Q: What does DFT-HSE06 give for BaAg₂Nb₂O₇ (Imm2)?
A: The calculated VBM–CBM gap is 2.92 eV.

Task: estimate the DFT-HSE06 result for K₂NaCrCl₆ (Fm-3m).
Answer: calculated VBM–CBM gap 3.89 eV

Q: What does DFT-r2SCAN give for Sc₅Zr₅As₆ (Amm2)?
A: The calculated VBM–CBM gap is 0.00 eV.

Task: estimate the DFT-r2SCAN result for Ba2Au5Ga4 (Fmmm).
Answer: calculated VBM–CBM gap 0.00 eV

Task: estimate the DFT-HSE06 result for NaTlSn₂F₆ (R3).
Answer: calculated VBM–CBM gap 4.12 eV

Q: What does DFT-HSE06 give for Cs₂LiBiCl₆ (Fm-3m)?
A: The calculated VBM–CBM gap is 4.53 eV.

Q: What does DFT-r2SCAN give for Mg5Rh4Bi (P4/mmm)?
A: The calculated VBM–CBM gap is 0.00 eV.

Q: What does DFT-HSE06 give for Sc₂NiPdSb₂ (Pm)?
A: The calculated VBM–CBM gap is 0.24 eV.